Computed values

crystal & space group & functional & result \\
\hline
orthorhombic Nb2Ni4O9 & Pbcn, orthorhombic & r2SCAN+U & C44 68.1 GPa; C55 78.8 GPa; C66 82.5 GPa \\
Sr6Bi3P & P21/c & r2SCAN+rVV10 & C11 44.1 GPa; C12 25.6 GPa; C13 18.4 GPa; C22 61.1 GPa; C23 19.8 GPa; C33 41.9 GPa \\
Sc2MgCu3 & P-3m1 & DFT (r2SCAN) & C11 152 GPa; C12 64.4 GPa; C13 51.8 GPa; C33 163 GPa; C44 39.7 GPa; C14 11.2 GPa \\
tetragonal Cu8SrP4 & I4/m, tetragonal & DFT (r2SCAN) & C11 152 GPa; C12 103 GPa; C13 60.2 GPa; C33 162 GPa; C44 35.3 GPa; C66 22.4 GPa \\
triclinic Zn3V4P6O24 & P-1, triclinic & r2SCAN+U & C11 297 GPa; C12 88.5 GPa; C13 74.3 GPa; C22 226 GPa; C23 109 GPa; C33 199 GPa \\
Mo2Cr & Cmcm & DFT (r2SCAN) & C44 162 GPa; C55 97.6 GPa; C66 97.2 GPa \\
BaMo(AsO4)2 & P-3 & r2SCAN+U & C11 94.7 GPa; C12 25.4 GPa; C13 32.9 GPa; C33 67.0 GPa; C44 25.9 GPa; C14 3.5 GPa \\
monoclinic Ni3Se4O10Cl2 & C2/m, monoclinic & r2SCAN+U & C11 61.3 GPa; C12 28.4 GPa; C13 33.9 GPa; C22 127 GPa; C23 35.7 GPa; C33 86.3 GPa \\
Zn3Al2SeS5 & R3 & DFT (r2SCAN) & C15 -0.5 GPa \\
triclinic Mo2RuTe4 & P-1, triclinic & r2SCAN+rVV10 & C11 120 GPa; C12 11.3 GPa; C13 9.5 GPa; C22 121 GPa; C23 8.1 GPa; C33 125 GPa \\
monoclinic Al2Cu2TeS3 & C2, monoclinic & DFT (r2SCAN) & C11 127 GPa; C12 63.8 GPa; C13 46.5 GPa; C22 107 GPa; C23 60.0 GPa; C33 118 GPa \\
Rb2Al2O(PO4)2 & P-1 & DFT (r2SCAN) & C24 10.5 GPa; C25 -5.5 GPa; C26 15.5 GPa; C34 -1.1 GPa; C35 1.2 GPa; C36 -4.3 GPa \\